Simulation summary

Q: What does r2SCAN give for Ca2CoFeO5 [#26]?
A: The density ρ is 4.08 g/cm^3, the decomposition energy ΔEd (compound minus competing phases) is 64 meV atom⁻¹ and the E_coh is 5.35 eV atom⁻¹.

Task: estimate the r2SCAN result for MoB (molybdenum monoboride) [#187].
Answer: density ρ 7.81 g/cm^3, E_coh 5.82 eV atom⁻¹ and density of states at the Fermi level 0.85 per eV per atom
Experiment gives MoB (α, tetragonal, I41/amd) a density of 8.77 g/cm³ (theoretical density).

Q: What does r²SCAN+rVV10 give for Bi2Se3 (bismuth selenide) [#167]?
A: The density ρ is 7.03 g/cm^3, the decomposition energy ΔEd (compound minus competing phases) is 76 meV atom⁻¹ and the E_coh is 3.00 eV atom⁻¹.
Experiment gives Bi2Se3 (R-3m) a cohesive energy of 2.62 eV per atom (heats of formation). Experiment gives Bi2Se3 (trigonal, R-3m) a density of 7.4 g/cm³.

Q: What does r2SCAN give for ordered SrBr0.5Cl1.5 [#224]?
A: The density ρ is 3.34 g/cm^3, the decomposition energy ΔEd (compound minus competing phases) is 22 meV atom⁻¹ and the E_coh is 4.20 eV atom⁻¹.